Calculated properties

- Cs2MgVCl6 (space group P-3m1): r2SCAN+U+rVV10 DOS effective mass md* of the conduction band 12 m₀, effective density of states in the conduction band at 300 K 1e+21 per cm³, gap to the next-higher conduction band in the same spin channel 0.00 eV, effective mass of holes 39 m₀, hole DOS effective mass 21 m₀, effective density of states for holes at T = 300 K 2.5e+21 per cm³